With r2SCANh, we obtain for KHI2 (R-3m) a net spin moment of 0.00 Bohr magnetons per atom.

With r2SCAN+rVV10, we obtain for ordered In0.75Ga0.25Se0.25S0.75 (Pm) a computed band-gap energy of 1.61 eV.

With r2SCAN meta-GGA, we obtain for BaTa2Si4O14 (Pc) a volume of 14.6 Å^3/atom.

With DFT (PBEsol), we obtain for TiB4 (Immm) a computed band-gap energy of 0.00 eV.

Calculations on HfV4O12 (101) (Pbcn) with r2SCAN meta-GGA (remark: perhaps lowered by a distortion) yield an E_surf of 0.50 J m⁻².

Calculations on Ni2MnO4 (Cmmm) with r2SCAN+U yield a net spin moment of 0.43 Bohr magnetons per atom.

With r2SCAN meta-GGA, we obtain for NiPt2In6 (I4/mmm) a G-modulus of 34 GPa and a tensile modulus of 91 GPa.

With HSE06 hybrid DFT, we obtain for BeGa2O4 (Pnma) a computed band-gap energy of 5.40 eV.